According to r²SCAN+rVV10, Tl3La2BiS6 (C2/m) has an electron mass (along [10−1]) of 0.16 m_e, an electron mass (at 4° from [101]) of 0.46 m_e and an electron mass (along b) of 0.62 m_e.
At the r²SCAN+rVV10 level, SF6 (C2/m) shows a mean Bader charge (S) of 4.12 e and a mean Bader charge (F) of -0.69 e.
According to r2SCAN, YScPt2Sb2 (Pm) has a mean electron mass of 0.91 m_e.
According to r2SCAN, SrMgAsH (P4/nmm, #129) has an electron mass (in the ab plane) of 0.41 m_e and an electron mass (along c) of 0.36 m_e.